Computed values

PBEsol gives trigonal Sr$_3$Ti$_2$ZrO$_9$ (space group P$\bar{3}$m1, no. 164) (ε$_{biax}$ = +1.2% in the (0001) plane) a V/N of 13 Å^3/atom. LDA predicts that orthorhombic Pb$_6$SSe$_3$Te$_2$ (space group Pmm2, no. 25) (remark: doubtful: it includes the strain energy of another functional's geometry) has a ΔH$_f$ of -0.4 eV/atom. r2SCAN+SOC predicts that cubic MoCr$_2$Al (space group Fm$\bar{3}$m, no. 225) (remark: doubtful) has a DOS within ~0.2 eV of E$_F$ of 0.168 states/eV per atom, a highest spin moment of any atom of 2.058 μ_B and a largest absolute orbital contribution to an atom's magnetic moment of 0.013 μ_B. PBEsol+D3 predicts that monoclinic magnesium metastannate (space group P2$_1$/m, no. 11) (ε$_{biax}$ = -3% in the (001) plane) has a calculated E$_{gap}$ of 1.4 eV. Experimentally, MgSnO3 (phase not stated) has an optical gap of 3.38 eV (film, direct allowed, spray-deposited from 1:1 Mg:Sn solution, annealed at 500 C, Tauc plot).